First-principles data

| formula | case | functional | remark | standard deviation over sites of the transition level above valence band (0/-1) [eV] | standard deviation over sites of the transition level above valence band (-1/-2) [eV] | standard deviation over sites of the transition level above valence band (0/-2) [eV] |
|---|---|---|---|---|---|---|
| a-Hf₀.₁₆₆₇Si₀.₁₆₆₇O₀.₆₆₆₇ | Ti atom occupying a Si site (Ti_Si) | HSE06 | this method failed its lab check; a learned potential made the glass | 0.44 | 0.65 | 0.28 |